Q: What does r²SCAN give for AsBi5Ga6 in R3 (cell parameters taken from Ga6AsSb5)?
A: The average nearest-neighbour interatomic distance is 2.558 Å and the mean distance d_avg of the 4 nearest atoms from the Bi site is 2.666 Å.